Crystal; System; Method; Strain energy Es [meV atom⁻¹]; Mean in-plane stress σ∥ (positive = tensile) [GPa]
polar orthorhombic ZrO2; -1.5% equibiaxial strain in (010); PET-MAD-S 1.6 (machine-learned potential); 6.145; -5.894